Relaxed structures from a DFT study of the aqueous cleavage of the Si-O bond of SiF3-OSiH3 (a cluster model of SiO2) by OH⁻; no further explicit waters

They can include metastable forms and fragments. Learned potentials proposed many of the starting structures.

The reactants' complex (3 F, 4 H, 2 O and 2 Si atoms, charge -1, singlet), relaxed in B3LYP-D4 in a continuum of water:
11
pbc="F F F"
F 0.941 1.511 -1.689
Si 1.46 0.243 -0.891
F 2.495 -0.488 -1.846
F 2.296 0.779 0.345
O 0.301 -0.729 -0.467
Si -1.048 -1.411 0.226
O -0.759 2.376 1.21
H -1.067 -2.832 -0.18
H -0.936 -1.285 1.694
H -2.241 -0.704 -0.282
H -1.44 2.539 1.879

The products' complex (3 F, 4 H, 2 O and 2 Si atoms, charge -1, singlet), relaxed in B3LYP-D4 in a continuum of water:
11
pbc="F F F"
F 1.291 3.129 0.839
Si 0.251 2.075 0.202
F 1.163 1.254 -0.846
F -0.646 3.007 -0.76
O -0.84 -1.35 0.95
Si -0.148 -2.062 -0.362
O -0.529 1.205 1.216
H -0.588 -3.478 -0.374
H -0.571 -1.41 -1.631
H 1.338 -2.021 -0.298
H -0.72 -0.35 1.064

An intermediate (3 F, 4 H, 2 O and 2 Si atoms, charge -1, singlet), relaxed in B3LYP-D4 in a continuum of water:
11
pbc="F F F"
F 1.115 -2.17 0.698
Si 0.556 -0.582 0.881
F 0.044 1.055 1.126
F 2.075 -0.116 1.314
O 0.171 -0.491 -0.735
Si -0.45 0.695 -1.692
O -0.526 -1.113 2.037
H 0.443 1.878 -1.748
H -1.798 1.12 -1.238
H -0.569 0.126 -3.057
H -1.061 -0.401 2.415
